Simulation summary

Calculations on Al2CS in P-4m2, tetragonal with PBEsol yield a hole effective mass (harmonic mean over directions) of 0.453 m0, a Hill shear modulus of 66.44 GPa, a Hill-averaged Young's modulus of 167.8 GPa, a C11 of 245.6 GPa and a C12 of 26.12 GPa. Calculations on AgCd2GaSe4 in I-4, tetragonal with HLE17 yield a hole effective mass (harmonic mean over directions) of 0.353 m0. With PBEsol, we obtain for Li5TlO4 in P2/m (remark: doubtful) a hole effective mass (harmonic mean over directions) of 1.429 m0. With rMGGAC, we obtain for Rb2NaLiS2 in P-4m2, tetragonal a hole effective mass (harmonic mean over directions) of 1.380 m0. With MS0, we obtain for Ba2HfPtO6 in Fm-3m, cubic a hole effective mass (harmonic mean over directions) of 2.000 m0. Calculations on TiSiO4 in I-4m2 with MS-PBEl (remark: doubtful) yield a hole effective mass (harmonic mean over directions) of 3.866 m0. Calculations on ScAgSe2 in P3m1, trigonal with r2SCAN yield a hole effective mass (harmonic mean over directions) of 0.359 m0. With TASK, we obtain for MgThBr6 in C2/m, monoclinic a hole effective mass (harmonic mean over directions) of 1.741 m0. Calculations on MnPd2O6 in P-31m with rVV10 yield a hole effective mass (harmonic mean over directions) of 3.104 m0, a Hill shear modulus of 45.49 GPa, a Hill-averaged Young's modulus of 113.7 GPa, a C11 of 308.1 GPa, a C12 of 78.41 GPa and a C13 of 27.59 GPa. With TPSS, we obtain for Ca2P2O7 in C2/m, monoclinic a hole effective mass (harmonic mean over directions) of 2.607 m0. Calculations on ScInO3 in Pnma, orthorhombic with r2SCAN+D3(BJ) yield a hole effective mass (harmonic mean over directions) of 1.637 m0. With r2SCAN, we obtain for RbCdIrBr4Cl2 in C2, monoclinic a hole effective mass (harmonic mean over directions) of 2.366 m0, a frequency of the highest optical mode at Γ in the computed cell of 310.4 cm⁻¹ and a mixing energy relative to RbCdIrCl6 and RbCdIrBr6 in the P312 structure of -1.440 meV per atom. Calculations on SnHgZn3S3Te2 in Cm with r2SCAN+rVV10 yield a hole effective mass (harmonic mean over directions) of 0.384 m0. Calculations on CdZn3S2Se2 in Amm2, orthorhombic with PBEsol yield a hole effective mass (harmonic mean over directions) of 0.289 m0, a Hill shear modulus of 25.98 GPa, a Hill-averaged Young's modulus of 68.96 GPa, a Poisson's ratio (Voigt–Reuss–Hill average) of 0.327 and a longitudinal wave velocity of the polycrystalline aggregate of 4.501 km/s. With GLLB-SC, we obtain for GaAlN2 in P3m1, trigonal (at 12 GPa) a hole effective mass (harmonic mean over directions) of 0.839 m0. Calculations on Sr3BrCl5 in Amm2, orthorhombic with MS2 (remark: doubtful) yield a hole effective mass (harmonic mean over directions) of 2.302 m0. Calculations on Ge6STe5 in C2/m, monoclinic with PBEsol (remark: doubtful: the gap is so narrow that the bands may be inverted) yield a hole effective mass (harmonic mean over directions) of 0.022 m0. Calculations on KSbSe2 in R-3m, rhombohedral with MS0 (remark: doubtful) yield a hole effective mass (harmonic mean over directions) of 1.192 m0. With EV93, we obtain for HfZrSn2O8 in Immm a hole effective mass (harmonic mean over directions) of 1.841 m0. Calculations on In4SOTe4 in Imm2, orthorhombic with PBEsol (remark: doubtful) yield a hole effective mass (harmonic mean over directions) of 0.216 m0. Calculations on Sc2TeSeH2 in P-6m2, hexagonal with TASK yield a hole effective mass (harmonic mean over directions) of 0.174 m0. Calculations on CsPbSb in R3m with r2SCAN yield a hole effective mass (harmonic mean over directions) of 0.285 m0. Calculations on LiCu2PSe4 in I-42m, tetragonal with HLE17 (remark: doubtful) yield a hole effective mass (harmonic mean over directions) of 0.453 m0. With HSE06, we obtain for BeCd4Te5 in I-4, tetragonal a hole effective mass (harmonic mean over directions) of 0.251 m0.